When monoclinic C$_{6}$H$_{5}$O$_{3}$PSn (Cc) is calculated with r²SCAN and r²SCAN+rVV10, the static relative permittivity is 4.8.

When Sr6HoSc(BO3)6 (R-3) is calculated with r2SCAN, the static relative permittivity is 11.1.

We ran r2SCAN on tetragonal LiNH$_{2}$ and found that its static relative permittivity is 6.2.

We ran r²SCAN and HSE06 on Ag2P2O7 (C2/m) and found that its static relative permittivity is 9.9.

We ran r2SCAN on rhombohedral NaTlO$_{2}$ (R$\bar{3}$m) and found that its static relative permittivity is 13.4.

When Rb2CuCl3 (Pnma) is calculated with r²SCAN and r²SCAN+rVV10, the static relative permittivity is 5.3.

When Tutton salt Cs$_{2}$Ni(SO$_{4}$)$_{2}$·6H$_{2}$O is calculated with r²SCAN+U and HSE06, the static relative permittivity is 5.0.

When rhombohedral TlBiSe$_{2}$ (R$\bar{3}$m) is calculated with r²SCAN and r²SCAN+rVV10, the static relative permittivity is 84.9.

When orthorhombic BaIn$_{2}$Te$_{2}$Se$_{2}$ (Cccm) is calculated with r²SCAN and r²SCAN+rVV10, the static relative permittivity is 10.6.

We ran r²SCAN and r²SCAN+rVV10 on BaSrMgAs2 (Cmc21) and found that its static relative permittivity is 14.7.

When monoclinic Cu$_{3}$Mo$_{2}$O$_{10}$ (P2$_{1}$/c) is calculated with r²SCAN and HSE06, the static relative permittivity is 17.6.

We ran r²SCAN+U and HSE06 on monoclinic La$_{3}$VO$_{5}$(OH)$_{3}$ (P2$_{1}$/m) and found that its static relative permittivity is 15.9.

When Sr2Cu(BO3)2 (P21/c) is calculated with r²SCAN and HSE06, the static relative permittivity is 7.8.

When melilite-type Sr$_{2}$CuSi$_{2}$O$_{7}$ is calculated with r²SCAN and HSE06, the static relative permittivity is 8.7.

When hexagonal CaZnOS (P6$_{3}$mc) is calculated with r2SCAN, the static relative permittivity is 10.3.

We ran r2SCAN on triclinic La$_{3}$Mo$_{4}$O$_{16}$F (P$\bar{1}$) and found that its static relative permittivity is 12.8.